ScCp2Cl adsorbed on Al/Sc-terminated Al3Sc(111) precovered with 15.3 Al per nm² (periodic surface cell of 2.03 square nanometres) was studied in RPBE//rev-vdW-DF2 (remark: the same calculation in rev-vdW-DF2 missed its lab check on clean surfaces; the surface itself rearranges; the layer rearranges into a higher form than its reference, and a lower one may exist; it binds differently on the clean surface), where its shift in adsorption energy vs. the clean surface (positive if weaker) equals -0.33 eV. P on W's site at the ⟨100⟩ edge dislocation in W (Im-3m) (Burgers vector ⟨100⟩, line along ⟨011⟩, glide plane (011), one defect per 8.9 Å of line) was studied in r2SCAN on PBEsol geometries (remark: this method missed its lab check), where its binding energy to the dislocation (positive = attractive) equals 3.46 eV.